{"formula": "tetragonal BaCuZnAs₂", "sg": "I4̄m2", "case": "Hf_{Ba} center, 1/5 substitution", "xc": "optB88-vdW", "remark": "doubtful: it includes the strain energy of another functional's geometry", "energy of substitution [eV]": 1.8}
{"formula": "trigonal CdZnTe₂", "sg": "P3m1", "case": "In_{Cd} center (site 1 of 2), 1/8 substitution", "xc": "MACE-MPA-0+D3(BJ) (machine-learned potential)", "energy of substitution [eV]": 0.4}
{"formula": "orthorhombic SiGe", "sg": "I2₁2₁2₁", "case": "Sb_{Si} center (site 2 of 2), 1/16 substitution", "xc": "DFT-PBEsol", "energy of substitution [eV]": 0.9}
{"formula": "hexagonal Fe₃Sn", "sg": "P6₃/mmc", "case": "Ge_{Sn} center, 1/6 substitution", "xc": "DFT-PBEsol", "energy of substitution [eV]": -0.3}
{"formula": "orthorhombic CdZnSeS", "sg": "I2₁2₁2₁", "case": "Br_{S} center, 1/8 substitution", "xc": "DFT-PBE", "energy of substitution [eV]": 0.9}
{"formula": "trigonal HfTaSe₄", "sg": "P3̄m1", "case": "S_{Se} center (next to 3 Hf), 1/16 substitution", "xc": "r²SCAN+D3(BJ)", "energy of substitution [eV]": -0.6}
{"formula": "rhombohedral cadmium sulphide", "sg": "R3m", "case": "Cu_{Cd} center, 1-in-16 doping, with -0.75% equibiaxial strain parallel to (111)", "xc": "DFT-r2SCAN", "energy of substitution [eV]": 1.7}
{"formula": "hR6-calcium disilicide", "case": "Ga_{Si} center (site 1 of 2), 1/16 substitution", "xc": "DFT-PBEsol", "remark": "doubtful", "energy of substitution [eV]": -0.1}